DFT results

## Bi2MgO4 (space group C2/m)
DFT-r2SCAN results
isochoric specific heat capacity (298 K): 0.285 kJ/(kg K)

## CsZnBP2O8 (space group P-1)
DFT-r2SCAN results
isochoric specific heat capacity (298 K): 0.506 kJ/(kg K)

## MnIn2Se2S2 (space group C2)
r2SCAN+rVV10 results
isochoric specific heat capacity (298 K): 0.322 kJ/(kg K)

## Pr2SiO4(CN2) (space group P-1)
DFT-r2SCAN results
isochoric specific heat capacity (298 K): 0.417 kJ/(kg K)

## Ba4SnP4 (space group P4_2/nmc)
r2SCAN+rVV10 results
isochoric specific heat capacity (298 K): 0.270 kJ/(kg K)

## NaNiAsO4 (space group R-3)
r2SCAN+U results
isochoric specific heat capacity (298 K): 0.601 kJ/(kg K)

## Tl2CO3 (space group C2/m)
r2SCAN+rVV10 results
isochoric specific heat capacity (298 K): 0.233 kJ/(kg K)

## ordered In0.5Al0.5Sb (space group I-42d)
r2SCAN+rVV10 results
isochoric specific heat capacity (298 K): 0.243 kJ/(kg K)

## thermessaite (K2Al(SO4)F3)
DFT-r2SCAN results
isochoric specific heat capacity (298 K): 0.774 kJ/(kg K)

## AgMg2InS4 (space group Cm)
DFT-r2SCAN results
isochoric specific heat capacity (298 K): 0.451 kJ/(kg K)

## litidionite (KNaCuSi4O10)
DFT-r2SCAN results
isochoric specific heat capacity (298 K): 0.712 kJ/(kg K)

## TlSrPS4 (space group Pnma)
r2SCAN+rVV10 results
isochoric specific heat capacity (298 K): 0.343 kJ/(kg K)

## ordered Hf0.875Ti0.125O2 (space group P-1)
DFT-r2SCAN results
isochoric specific heat capacity (298 K): 0.289 kJ/(kg K)

## Ca2PtO4 (space group Cmmm)
DFT-r2SCAN results
isochoric specific heat capacity (298 K): 0.401 kJ/(kg K)

## Mg2C3 (magnesium sesquicarbide) (space group C2/m)
DFT-r2SCAN results
isochoric specific heat capacity (298 K): 1.01 kJ/(kg K)

## K2CoO2 (space group P21/c)
r2SCAN+U results
isochoric specific heat capacity (298 K): 0.647 kJ/(kg K)